Mg2Zn2S3Te [#38] was studied in PBE, where its average nearest-neighbor distance around Mg (CN = 4) equals 2.545 Å.
Within PBEsol, MgGeO3 [#8] is found to have an average nearest-neighbor distance around Mg (CN = 4) of 1.987 Å.
CdMgZn2Se2Te2 [#35] was studied in PBE, where its average nearest-neighbor distance around Mg (CN = 4) equals 2.697 Å.
MgCdZn3O5 [Cm] was studied in PBEsol, where its average nearest-neighbor distance around Mg (CN = 4) equals 1.969 Å and its average nearest-neighbor distance around Cd (CN = 4) equals 2.187 Å.
Within PBEsol, Li4MgZnSiGeO8 [#6] is found to have an average nearest-neighbor distance around Mg (CN = 4) of 1.963 Å and an average nearest-neighbor distance around Zn (CN = 4) of 1.984 Å.
Hg2Mg5ZnS4Se4 [#44] was studied in PBEsol, where its average nearest-neighbor distance around Mg (CN = 4) equals 2.508 Å.